Calculated properties

crystal  symmetry  system  method  remark  result
orthorhombic In₃GaAs₂Sb₂  Pmm2, orthorhombic  under biaxial strain of -1.5% in the (001) plane  r2SCAN meta-GGA  -  ΔE vs. the undeformed cell 3.363 meV atom⁻¹; average in-plane stress (σxx + σyy)/2 (tensile > 0) -1.208 GPa
monoclinic Sr₃Al₂In₄  C2/m, monoclinic  -  HSE06 hybrid DFT  -  volume per atom 29.2 A^3/atom
monoclinic La₄IrO₇  C2/m, monoclinic  at 6 GPa  DFT (PBEsol)  -  volume per atom 14.4 A^3/atom
tetragonal Ba₂In₇Sn  P4̄m2, tetragonal  at 0.5 GPa  DFT (PBEsol)  doubtful  density of states within about 0.2 eV of the Fermi energy 0.282 states/eV per atom
AuPdSn4  I-4m2  -  DFT (PBEsol)  -  ΔHf -0.18 eV atom⁻¹
monoclinic O₂BrF  Cc, monoclinic  at 3 GPa  HSE06+D3  -  a 8.685 Å; b 4.971 Å; unit-cell parameter c 6.137 Å; D_calc 3.727 g/cm³; mean nearest-neighbour (NN) spacing 1.649 Å; minimum first-shell coordination distance d_min of Br 1.589 Å
rhombohedral Ti₂Co₃Ir  R3̄m, rhombohedral  +3.38% shear, axes [112̄0] and [0001]  r2SCAN meta-GGA  -  density of states within about 0.2 eV of the Fermi energy 1.330 states/eV per atom; ΔE vs. the undeformed cell 5.340 meV atom⁻¹; shear stress 3.916 GPa
tetragonal Sr₂PtCoSi₂  P4̄m2, tetragonal  under biaxial strain of -0.8% in the (001) plane  r2SCAN meta-GGA  -  volume per atom 23.8 A^3/atom